Calculated properties

- amorphous Al0.54Ti0.33Ge0.13O1.73: r²SCAN with HSE06's shift (remark: a learned potential made the glass) computed optical band gap Eg from the Tauc plot 4.14 eV, RI at 633 nm 1.920
- amorphous silicon calcium oxynitride (Ca/(Si+Ca) = 0.11, N/(N+O) = 0.33): r²SCAN with HSE06's shift (remark: a learned potential made the glass) computed optical band gap Eg from the Tauc plot 5.45 eV, RI at 633 nm 1.700
- amorphous Al56Hf29La15 oxynitride with 13% N: r²SCAN with HSE06's shift (remark: a learned potential made the glass) computed optical band gap Eg from the Tauc plot 4.81 eV, RI at 633 nm 1.952
- amorphous hafnium lanthanum oxynitride (La/(Hf+La) = 0.46, N/(N+O) = 0.14): r²SCAN with HSE06's shift (remark: a learned potential made the glass) computed optical band gap Eg from the Tauc plot 4.09 eV, RI at 633 nm 2.165
- amorphous silicon aluminum strontium zirconium oxynitride (Al/(Si+Al+Sr+Zr) = 0.23, Sr/(Si+Al+Sr+Zr) = 0.23, Zr/(Si+Al+Sr+Zr) = 0.23, N/(N+O) = 0.44): r²SCAN with HSE06's shift (remark: a learned potential made the glass) computed optical band gap Eg from the Tauc plot 3.79 eV, RI at 633 nm 1.993
- amorphous B69Ca21Si10 oxide: r²SCAN with HSE06's shift (remark: a learned potential made the glass) computed optical band gap Eg from the Tauc plot 7.13 eV, RI at 633 nm 1.564
- amorphous Sn0.52In0.35Zr0.13O1.82: r²SCAN with HSE06's shift (remark: a learned potential made the glass) computed optical band gap Eg from the Tauc plot 2.58 eV, RI at 633 nm 2.089
- amorphous aluminum calcium silicon boron oxide (Ca/(Al+Ca+Si+B) = 0.25, Si/(Al+Ca+Si+B) = 0.25, B/(Al+Ca+Si+B) = 0.19): r²SCAN with HSE06's shift (remark: a learned potential made the glass) computed optical band gap Eg from the Tauc plot 6.34 eV, RI at 633 nm 1.608